First-principles data

r2SCAN+rVV10 gives Ca4PuTe5 in I4/mmm a formation energy of -1.82 eV/atom.
DFT (r2SCAN) predicts that Hf4PS5 in C2/m has a nearest neighbours (Hf–S) of 2.52 Å and a nearest neighbours (Hf–P) of 2.53 Å.
r2SCAN+U gives CoAs2Te2O10 in P-1 a bulk over shear modulus of 1.82, a longitudinal sound speed of 5.82 km/s, a transverse sound speed of 3.28 km/s, a mean sound speed of 3.65 km/s, a Debye temperature of 485 K and a minimum lattice thermal conductivity of 1.4 W/(m K).
r2SCAN+rVV10 gives SnTe2 in R-3m a field gradient Vzz (Sn) of 1.49 ×10²¹ V/m² and a field gradient's asymmetry (Sn) of 0.00.
r2SCAN+rVV10 gives SrCaN in P21/m a resistivity times mean free path along worst axis of 290 ×10⁻¹⁶ Ω m².
DFT (r2SCAN) gives Sr3NiAg in C2/m a volume of 35.6 Å³/atom.
r2SCAN+rVV10 gives antimony-121 Mössbauer spectra of MgSb2Se4 in C2/m an isomer shift against InSb (Sb) of -7.91 mm/s, a quadrupole coupling (Sb) of 0.92 mm/s, a field gradient Vzz (Sb) of -2.10 ×10²¹ V/m² and a field gradient's asymmetry (Sb) of 0.35.
DFT (r2SCAN) gives Rh2AgGa2 in P4/mbm a mean Bader basin volume (Rh) of 17.0 Å³, a mean Bader basin volume (Ag) of 16.7 Å³ and a mean Bader basin volume (Ga) of 11.6 Å³.
DFT (r2SCAN) gives Pd3CaSb in Imma a unscreened plasma energy of free electrons of 3.74 eV, a least unscreened plasma energy over polarisations of 3.02 eV, a lowest plasmon of 10.61 eV, a plasmonic quality −ε1/ε2 at 633 nm of 0.34, a sunlight absorbed by an opaque piece of 41 % and a daylight through a 10 nm film of 28 %.
hybrid DFT (HSE06) gives EuB2H8 in Fdd2 a calculated least direct gap of 2.92 eV.
DFT (r2SCAN) gives La4Si3 in I-43d a sunlight absorbed by an opaque piece of 51 %, a daylight through a 10 nm film of 28 % and a mean interband ε2 from 800 to 2500 nm of 28.
DFT (r2SCAN) predicts that HoAgSe2 in P212121 has a mean Bader basin volume (Ag) of 21.6 Å³, a mean Bader basin volume (Ho) of 15.9 Å³ and a mean Bader basin volume (Se) of 30.4 Å³.
r2SCAN+U+rVV10 gives Mn5VO12 in C2/m a nearest neighbours (Mn–O) of 1.88 Å and a nearest neighbours (V–O) of 1.88 Å.
r2SCAN+U predicts that BaCu4O4 in P4/nbm has a mean Bader basin volume (Ba) of 23.1 Å³, a mean Bader basin volume (Cu) of 13.5 Å³ and a mean Bader basin volume (O) of 13.7 Å³.
DFT (r2SCAN) gives TaCo2Cu in P4/mmm a mean Bader basin volume (Ta) of 12.7 Å³, a mean Bader basin volume (Co) of 12.1 Å³ and a mean Bader basin volume (Cu) of 11.6 Å³.
r2SCAN+rVV10 predicts that La4PSe3 in Cmmm has an elastic constant (C44) of 24.8 GPa, an elastic constant (C55) of 81.3 GPa and an elastic constant (C66) of 24.5 GPa.
DFT (r2SCAN) predicts that LaZrS3 in Cmcm has an interband ε2 (0.5 eV) of 2.1, an interband ε2 (0.75 eV) of 3.9, an interband ε2 (1 eV) of 4.6, an interband ε2 (1.25 eV) of 5.3, an interband ε2 (1.5 eV) of 7.1 and an interband ε2 (2 eV) of 3.0.
r2SCAN+rVV10 shifted to the HSE06 gap predicts that CdTl2Br2Cl2 in Ama2 has a refractive index at long wavelengths of 2.04, an electronic permittivity of 4.15, a refractive index at 589 nm of 2.11, a birefringence at long wavelengths of 0.040, a birefringence at 589 nm of 0.047 and a Abbe number of 19.
DFT (r2SCAN) predicts that SmLuS3 in Cmcm has a volume of 22.6 Å³/atom.
DFT (r2SCAN) predicts that Hf2ScSi2 in P4/mbm has a states at the Fermi level per eV per atom of its element (Sc 3d) of 0.92, a states at the Fermi level per eV per atom of its element (Hf 5d) of 0.87 and a states at the Fermi level per eV per atom of its element (Si 3p) of 0.13.
r2SCAN+rVV10 gives SnInNaSe4 in I-4 a nearest neighbours (Sn–Se) of 2.54 Å, a nearest neighbours (In–Se) of 2.59 Å and a nearest neighbours (Na–Se) of 2.88 Å.
DFT (r2SCAN) predicts that PrSi2P6 in Cmc21 has a mean electron effective mass of 0.95 m_e.
DFT (r2SCAN) predicts that Al2GaBa2 in C2/m has a shear modulus of 21.1 GPa, a Young's modulus of 51.5 GPa, a Poisson ratio of 0.22, a density of 4.05 g/cm³, a hydrostatic bulk modulus of 30.3 GPa and a universal anisotropy index of 0.31.
DFT (r2SCAN) predicts that BaAg5Cd in I-4m2 has an interband ε2 (3 eV) of 4.4 and an interband ε2 (5 eV) of 4.6.
r2SCAN+rVV10 gives C7H7N3O2S in P-1 an electron density of states mass of 4.7 m_e, an effective density of conduction states at 300 K of 2.6e+20 per cm³, a distance to the next conduction band of 0.25 eV, a hole mass of 8.6 m_e, a hole density of states mass of 6.9 m_e and an effective density of valence states at 300 K of 4.5e+20 per cm³.
DFT (r2SCAN) gives Pt2Rh6Mo in C2/m an electrons per atom (filled shells, Mo 4d) of 5.0, a band centre from the Fermi level (filled shells, Mo 4d) of -3.31 eV, an electrons per atom (filled shells, Rh 4d) of 8.2, a band centre from the Fermi level (filled shells, Rh 4d) of -2.97 eV, an electrons per atom (filled shells, Pt 5d) of 8.8 and a band centre from the Fermi level (filled shells, Pt 5d) of -4.07 eV.
DFT (r2SCAN) predicts that Au3Pd2Mg in P-1 has a mean Bader basin volume (Mg) of 5.5 Å³, a mean Bader basin volume (Pd) of 17.6 Å³ and a mean Bader basin volume (Au) of 19.3 Å³.
DFT (r2SCAN) predicts that TiScC2 in P63/mmc has a field gradient Vzz (Sc) of -0.85 ×10²¹ V/m², a field gradient's asymmetry (Sc) of 0.00, a quadrupole coupling size (Sc) of 4.53 MHz, a highest NQR line (Sc) of 0.971 MHz, a field gradient Vzz (Ti) of -3.14 ×10²¹ V/m² and a field gradient's asymmetry (Ti) of 0.00.
r2SCAN+rVV10 shifted to the HSE06 gap gives NbAg3Br2Cl6 in C2/m a refractive index at 589 nm (perpendicular to the bc plane) of 2.44, a refractive index at 589 nm (along b) of 2.39 and a refractive index at 589 nm (along c) of 2.60.
DFT (r2SCAN) gives PdNi2Mg8 in C2/m a unscreened plasma energy of free electrons of 5.39 eV, a least unscreened plasma energy over polarisations of 4.95 eV, a lowest plasmon of 12.32 eV, a plasmonic quality −ε1/ε2 at 633 nm of 0.39, a sunlight absorbed by an opaque piece of 29 % and a daylight through a 10 nm film of 19 %.
r2SCAN+U predicts that VB2O4 in C2/c has an elastic constant (C44) of 169 GPa, an elastic constant (C55) of 126 GPa, an elastic constant (C66) of 136 GPa, an elastic constant (C15) of -23.1 GPa, an elastic constant (C25) of 24.4 GPa and an elastic constant (C35) of -32.9 GPa.
DFT (r2SCAN) gives Zn2Ga5Al4 in P-1 a mean Bader charge (Zn) of -0.20 e, a mean Bader charge (Ga) of -0.37 e and a mean Bader charge (Al) of 0.56 e.